Calculated properties

Compound, Symmetry, Case, Theory, Result
CoGa2PtTe6, "C2/m, No. 12", -, r2SCAN+rVV10, V/N 26.6 A^3/atom
CErFe, "P4_2/mmc, No. 131", -, DFT-r2SCAN, shear modulus 65 GPa; Young modulus 166 GPa
Mo3N6Ni2, "P6_3/mcm, No. 193", "double counting: fixed, bands: r2scan, kelvin: 600", r2SCAN+DMFT at 600 K with a fixed double counting, magnetic-ion contribution to the states at the poorer edge of the DMFT gap (0 if there is no gap or a wide band sets it) 0.00 %
cubic K2SiF6, Fm-3m, (110) surface, DFT-r2SCAN, γ_surf 0.23 J m⁻²